pyrite-type PtSb2 (space group Pa-3), electrons
functional: HSE06 + SOC
maximum power factor divided by relaxation time at 300 K: 11 ×10¹⁰ W/(m K² s)
maximum power factor divided by relaxation time at 600 K: 36 ×10¹⁰ W/(m K² s)
maximum power factor divided by relaxation time at 900 K: 72 ×10¹⁰ W/(m K² s)

NiGaF₆ (space group R3̄), evaluated at temperature T = 300 K
functional: r2SCAN+U
lattice heat conductivity: 11 W m-1 K-1
kL (no isotope scattering): 11 W m-1 K-1
lattice thermal conductivity of a polycrystal with 100 nm grains: 8.1 W m-1 K-1
thermal diffusivity α (lattice only): 3.7 mm²/s
CV/V: 2.98 MJ/(m³ K)
anharmonic phonon linewidth as a percentage of phonon frequency (weighted by heat capacity): 2.1

RbBiTe2 (space group R-3m)
functional: r2SCAN+rVV10
max. phonon frequency: 144 cm^-1
zone-center wavenumber νLO of the highest longitudinal mode: 144 cm^-1
average phonon frequency: 78 cm^-1
TD derived from the average phonon frequency: 150 K
max. phononic bandgap width: 0 cm^-1
zero-point energy: 14.6 meV/atom

Nb₄Co₄Si₇ (space group I4/mmm)
functional: DFT (r2SCAN)
root-mean-square displacement of Nb along one axis at 298 K: 0.055 Å
root-mean-square displacement of Co along one axis at 298 K: 0.059 Å
root-mean-square displacement of Si along one axis at 298 K: 0.063 Å